Calculated properties

VTaC (P21/m)
functional: SevenNet-0 (machine-learned potential)
Voigt–Reuss–Hill shear modulus: 70.65 GPa
E_VRH: 187.4 GPa
Hill-averaged Poisson ratio: 0.327
polycrystalline longitudinal elastic wave velocity vl: 5.103 km/s
S-wave velocity of the polycrystalline material: 2.590 km/s
θD from the mean sound velocity: 369.3 K